First-principles data

r2SCAN gives Mn substituting for Fe (next to 8 Fe) in intermetallic Fe₉Co₇ in #221 (dopant: Mn, 11.1%) a mean density of states in a window of roughly ±0.4 eV centred on EF of 0.391 states/eV per atom, a spin polarisation of the electronic states near the Fermi level of -30.85 %, a M_tot per cell of 38.86 μB and a maximum site-projected spin moment of 3.153 μB.

PBEsol predicts that ullmannite (NiSbS) has a mean density of states in a window of roughly ±0.4 eV centred on EF of 0.457 states/eV per atom.

r2SCAN+rVV10 gives a neutral Te-on-Ta antisite in TaMoS₂Te₂ in #187 (24 atoms per supercell) (remark: doubtful) a mean density of states in a window of roughly ±0.4 eV centred on EF of 0.359 states/eV per atom.

r2SCAN+rVV10+SOC predicts that Ti substituting for Hf in HfNbSnS₆ (hafnium niobium tin sulfide) in #156 (1-in-4 replacement) has a mean density of states in a window of roughly ±0.4 eV centred on EF of 0.260 states/eV per atom.

PBEsol predicts that As substituting for Te (site 2 of 5) in a sheet of ordered MoS₀.₇₅Te₁.₂₅ (dopant: As, 10%) has a mean density of states in a window of roughly ±0.4 eV centred on EF of 0.396 states/eV per atom.

r2SCAN+SOC predicts that a neutral Si interstitial in SrAg2Si2 in I4/mmm (25-atom cell) has a mean density of states in a window of roughly ±0.4 eV centred on EF of 0.236 states/eV per atom.

SCAN gives neutral H in an interstitial position in Cu (27 atoms per supercell) a mean density of states in a window of roughly ±0.4 eV centred on EF of 0.276 states/eV per atom.

PBE predicts that Zn substituting for Al (4-fold site) in CaInAl₂As (calcium indium aluminum arsenide) in #156 (1-in-12 replacement) has a mean density of states in a window of roughly ±0.4 eV centred on EF of 0.366 states/eV per atom.

AM05 gives rock-salt TiC in #225 a mean density of states in a window of roughly ±0.4 eV centred on EF of 0.155 states/eV per atom.

TPSS gives Si substituting for Al (site 2 of 3) in intermetallic Ni₂Al₅ in #166 (1-in-20 replacement) a mean density of states in a window of roughly ±0.4 eV centred on EF of 0.389 states/eV per atom.

LDA gives Zn substituting for Au in purple plague (AuAl2) in Fm-3m (1 in 16) (remark: doubtful) a mean density of states in a window of roughly ±0.4 eV centred on EF of 0.321 states/eV per atom.

PBEsol predicts that As substituting for Si (next to 3 Ge, 2 Si and 5 W) in W₃GeSi₅ in #42 (1-in-15 replacement) has a mean density of states in a window of roughly ±0.4 eV centred on EF of 0.182 states/eV per atom.

WC predicts that Cu substituting for Li in AuLiGa in F-43m (25% Cu) has a mean density of states in a window of roughly ±0.4 eV centred on EF of 0.408 states/eV per atom.

PBE+D3 predicts that Pb substituting for In (site 3 of 3) in intermetallic In₇Bi in #187 (dopant: Pb, 14.3%) (remark: doubtful: the k-mesh, or the interpolation on it, may be too coarse) has a mean density of states in a window of roughly ±0.4 eV centred on EF of 0.500 states/eV per atom.

optB88-vdW gives a neutral Pt-on-Ti antisite in HfTiPtSe₆ (hafnium titanium platinum selenide) in #156 (36 atoms per supercell) a mean density of states in a window of roughly ±0.4 eV centred on EF of 0.217 states/eV per atom.

MS2 gives Se substituting for S in Zr₂CS MAX phase (1-in-8 replacement) a mean density of states in a window of roughly ±0.4 eV centred on EF of 0.234 states/eV per atom.